First-principles data

| compound | method | density [g/cc] | average distance from each atom to its closest neighbor [angstrom] | cell length a [angstrom] | cell length c [angstrom] | average bond length from Nb to its 10 closest atoms [angstrom] | observed |
|---|---|---|---|---|---|---|---|
| C40 niobium digermanide | DFT-PBEsol | 8.321 | 2.658 | 4.938 | 6.753 | 2.779 | density = 8.2 g/cm³ (CrSi2 type, x-ray density), a = 4.966 Å (CrSi2 type) |